First-principles data

TiNb2Al9 [C2/m, No. 12] was studied in PBEsol, where its average nearest-neighbor distance around Nb (CN = 12) equals 2.818 Å.